First-principles data

crystal	symmetry	method	remark	result	lab value
C16H26Co2O4P2	P-1	r²SCAN+rVV10	-	rate of change of the band gap with pressure -1.9 meV/GPa; theoretical slope of E$_{g}$ versus the natural logarithm of volume 0.02 eV; theoretical derivative of the smallest direct gap with respect to ln V 0.02 eV; hydrostatic bulk modulus 9.9 GPa	-
olivine-type sodium tetrachlorozincate	-	DFT (r2SCAN)	-	rate of change of the band gap with pressure 52.2 meV/GPa; theoretical slope of E$_{g}$ versus the natural logarithm of volume -0.99 eV; theoretical derivative of the smallest direct gap with respect to ln V -0.99 eV; hydrostatic bulk modulus 19.0 GPa	-
La4Bi2O9	P1	DFT (r2SCAN)	-	rate of change of the band gap with pressure -36.3 meV/GPa; theoretical slope of E$_{g}$ versus the natural logarithm of volume 1.98 eV; theoretical derivative of the smallest direct gap with respect to ln V 1.61 eV; hydrostatic bulk modulus 54.5 GPa	-
CsSF$_{5}$	P2$_{1}$/m	DFT (r2SCAN)	-	rate of change of the band gap with pressure -24.3 meV/GPa; theoretical slope of E$_{g}$ versus the natural logarithm of volume 0.28 eV; theoretical derivative of the smallest direct gap with respect to ln V 0.43 eV; hydrostatic bulk modulus 11.7 GPa	-
BaGa$_{2}$Te$_{2}$S$_{2}$	Cccm	r²SCAN+rVV10	-	rate of change of the band gap with pressure -30.5 meV/GPa; theoretical slope of E$_{g}$ versus the natural logarithm of volume 0.89 eV; theoretical derivative of the smallest direct gap with respect to ln V 0.43 eV; hydrostatic bulk modulus 29.3 GPa	-
lithium metaphosphate (LiPO$_{3}$)	P2$_{1}$/c	DFT (r2SCAN)	-	rate of change of the band gap with pressure 70.2 meV/GPa; theoretical slope of E$_{g}$ versus the natural logarithm of volume -2.37 eV; theoretical derivative of the smallest direct gap with respect to ln V -2.37 eV; hydrostatic bulk modulus 33.8 GPa	LiPO3 (amorphous): bulk modulus 35.1 GPa (293 K)
cerium bromide (CeBr$_{3}$)	P6$_{3}$/m	r²SCAN+U	-	rate of change of the band gap with pressure 11.6 meV/GPa; theoretical slope of E$_{g}$ versus the natural logarithm of volume -0.31 eV; theoretical derivative of the smallest direct gap with respect to ln V -0.07 eV; d ln μ/d ln V of the magnetic moment μ 0.03; hydrostatic bulk modulus 26.8 GPa	-
C$_{15}$H$_{24}$Cl$_{2}$FeN$_{24}$O$_{8}$	R3	r²SCAN+rVV10	-	rate of change of the band gap with pressure -69.9 meV/GPa; theoretical slope of E$_{g}$ versus the natural logarithm of volume 1.06 eV; theoretical derivative of the smallest direct gap with respect to ln V 1.09 eV; hydrostatic bulk modulus 15.1 GPa	-
SnTe2	I-42d	r²SCAN+rVV10	-	rate of change of the band gap with pressure -286 meV/GPa; theoretical slope of E$_{g}$ versus the natural logarithm of volume 4.84 eV; theoretical derivative of the smallest direct gap with respect to ln V 6.13 eV; hydrostatic bulk modulus 16.9 GPa	-
pyrochlore dysprosium stannate	-	DFT (r2SCAN)	4f levels left out	rate of change of the band gap with pressure 37.2 meV/GPa; theoretical slope of E$_{g}$ versus the natural logarithm of volume -7.08 eV; theoretical derivative of the smallest direct gap with respect to ln V -7.08 eV; hydrostatic bulk modulus 190 GPa	-
Y$_{6}$NiBr$_{10}$	P$\bar{1}$	r²SCAN+rVV10	-	rate of change of the band gap with pressure -91.1 meV/GPa; theoretical slope of E$_{g}$ versus the natural logarithm of volume 2.07 eV; theoretical derivative of the smallest direct gap with respect to ln V 2.14 eV; hydrostatic bulk modulus 22.8 GPa	-
Sr$_{2}$LuWO$_{6}$	C2/m	r²SCAN+U	-	rate of change of the band gap with pressure -9.2 meV/GPa; theoretical slope of E$_{g}$ versus the natural logarithm of volume 1.43 eV; theoretical derivative of the smallest direct gap with respect to ln V 1.06 eV; d ln μ/d ln V of the magnetic moment μ 0.23; hydrostatic bulk modulus 155 GPa	-
Bi2MgSe4	Fd-3m	r²SCAN+rVV10	-	rate of change of the band gap with pressure 9.9 meV/GPa; theoretical slope of E$_{g}$ versus the natural logarithm of volume -0.54 eV; theoretical derivative of the smallest direct gap with respect to ln V -1.62 eV; hydrostatic bulk modulus 54.0 GPa	-
Sr$_{2}$ZnMoN$_{4}$	Pmmn	DFT (r2SCAN)	-	rate of change of the band gap with pressure 5.6 meV/GPa; theoretical slope of E$_{g}$ versus the natural logarithm of volume -0.57 eV; theoretical derivative of the smallest direct gap with respect to ln V -0.27 eV; hydrostatic bulk modulus 102 GPa	-
nitrogen (N)	R$\bar{3}$c	r²SCAN+rVV10	-	rate of change of the band gap with pressure -663 meV/GPa; theoretical slope of E$_{g}$ versus the natural logarithm of volume 2.13 eV; theoretical derivative of the smallest direct gap with respect to ln V 2.26 eV; hydrostatic bulk modulus 3.2 GPa	bulk modulus 2.98 GPa (hexagonal ε, high-pressure phase, extrapolated to zero pressure, diamond anvil XRD)
Ge$_{3}$(PO$_{4}$)F$_{3}$	R3	DFT (r2SCAN)	-	rate of change of the band gap with pressure -25.2 meV/GPa; theoretical slope of E$_{g}$ versus the natural logarithm of volume 0.36 eV; theoretical derivative of the smallest direct gap with respect to ln V -0.50 eV; hydrostatic bulk modulus 14.2 GPa	-
CaLa$_{2}$Se$_{4}$	I$\bar{4}$2d	r²SCAN+rVV10	-	rate of change of the band gap with pressure -43.4 meV/GPa; theoretical slope of E$_{g}$ versus the natural logarithm of volume 2.69 eV; theoretical derivative of the smallest direct gap with respect to ln V 1.51 eV; hydrostatic bulk modulus 61.9 GPa	-
Li2SiSrTe4	I-42m	r²SCAN+rVV10	-	rate of change of the band gap with pressure -72.3 meV/GPa; theoretical slope of E$_{g}$ versus the natural logarithm of volume 2.16 eV; theoretical derivative of the smallest direct gap with respect to ln V 2.16 eV; hydrostatic bulk modulus 29.9 GPa	-
C$_{12}$H$_{12}$N$_{2}$S$_{2}$	P2$_{1}$	r²SCAN+rVV10	-	rate of change of the band gap with pressure -114 meV/GPa; theoretical slope of E$_{g}$ versus the natural logarithm of volume 1.25 eV; hydrostatic bulk modulus 11.0 GPa	-
CuCoGaF$_{6}$	P$\bar{3}$1c	r²SCAN+U	-	rate of change of the band gap with pressure -26.8 meV/GPa; theoretical slope of E$_{g}$ versus the natural logarithm of volume 1.63 eV; theoretical derivative of the smallest direct gap with respect to ln V 1.63 eV; d ln μ/d ln V of the magnetic moment μ 0.02; hydrostatic bulk modulus 61.0 GPa	-
rubidium magnesium phosphate (RbMgPO$_{4}$)	Pnma	DFT (r2SCAN)	-	rate of change of the band gap with pressure 112 meV/GPa; theoretical slope of E$_{g}$ versus the natural logarithm of volume -4.00 eV; theoretical derivative of the smallest direct gap with respect to ln V -4.00 eV; hydrostatic bulk modulus 35.8 GPa	-
Ba3OS2	P-3m1	r²SCAN+rVV10	-	rate of change of the band gap with pressure -27.4 meV/GPa; theoretical slope of E$_{g}$ versus the natural logarithm of volume 1.45 eV; theoretical derivative of the smallest direct gap with respect to ln V 1.90 eV; hydrostatic bulk modulus 53.0 GPa	-
CaYCuSe3	P21/m	DFT (r2SCAN)	-	rate of change of the band gap with pressure -28.4 meV/GPa; theoretical slope of E$_{g}$ versus the natural logarithm of volume 1.50 eV; theoretical derivative of the smallest direct gap with respect to ln V 1.10 eV; hydrostatic bulk modulus 53.0 GPa	-
Co(H$_{3}$PO$_{4}$)$_{2}$(H$_{2}$PO$_{4}$)$_{2}$	P$\bar{1}$	r²SCAN+U+rVV10	-	rate of change of the band gap with pressure -19.9 meV/GPa; theoretical slope of E$_{g}$ versus the natural logarithm of volume 0.66 eV; theoretical derivative of the smallest direct gap with respect to ln V 0.70 eV; d ln μ/d ln V of the magnetic moment μ -0.01; hydrostatic bulk modulus 33.4 GPa	-